Computed values

Calculations on face-centered cubic elemental ruthenium with DFT (PBE) yield an average DOS within approximately ±0.4 eV of the Fermi level of 1.021 states/eV per atom.